Simulation summary

Calculations on monoclinic Sn₃Pb₃STe₅ (space group Cm, No. 8) ((001) biaxial strain, ε = -2.4%) with N12 yield a calculated energy gap of 0.23 eV. With DD-r²SCANH, we obtain for orthorhombic NaB₆C (space group Amm2, No. 38) ((001) biaxial strain, ε = +1%) (remark: doubtful: the k-points may have missed a band edge, or a crossing of bands) a calculated energy gap of 2.56 eV. Calculations on triclinic FeGe₂F₆ (space group P-1, No. 2) with evGW0@r²SCAN yield a calculated energy gap of 4.29 eV. With RS-DDH, we obtain for orthorhombic C₂N₂ (dicyanogen) (space group Pbca, No. 61) a calculated energy gap of 8.58 eV. With HSE06+D3(BJ), we obtain for monoclinic C₆H₁₀S₆ (space group C2, No. 5) (P = 6 GPa) a calculated energy gap of 2.28 eV. Calculations on monoclinic C₆H₁₀Te₆ (space group C2, No. 5) (P = 6 GPa) with EV93 yield a calculated energy gap of 0.00 eV. With r2SCAN, we obtain for tetragonal TiMnCo₂ (space group P4/mmm, No. 123) (remark: doubtful) a calculated energy gap of 0.00 eV. Calculations on BaCu2Si (space group Pmmn) (on the lattice of BaNi2Si) with BLYP yield a calculated energy gap of 0.00 eV. With HSE06, we obtain for a two-dimensional (2D) nanosheet of Ge₂SeTe (uniaxial Δa/a0 = -1.5%, with a the shortest lattice vector) a calculated energy gap of 0.81 eV. With r²SCANh, we obtain for rhombohedral CaZnAsI (space group R-3m, No. 166) a calculated energy gap of 1.64 eV. Calculations on trigonal Mo₃Pt₂NiSi₃ (space group P3m1, No. 156) with r2SCAN yield a calculated energy gap of 0.00 eV. Calculations on CuAuAl2Se4 (space group I-4) (at 1 GPa) with HSEsol yield a calculated energy gap of 1.73 eV. With HSE06, we obtain for tetragonal Co₄ZnAl₃ (space group P4/mmm, No. 123) (using the Co₄ZnGa₃ cell parameters) a calculated energy gap of 0.00 eV. Calculations on hexagonal HfCo₃B₂ (space group P6/mmm, No. 191) (using the VCo₃B₂ cell parameters) with OFR2 yield a calculated energy gap of 0.00 eV. Calculations on orthorhombic CHN (space group Imm2, No. 44) with HSE06+D3 yield a calculated energy gap of 8.06 eV. Calculations on orthorhombic AuCu₄Mg₃Zn (space group Fmm2, No. 42) with HSE06 yield a calculated energy gap of 0.00 eV.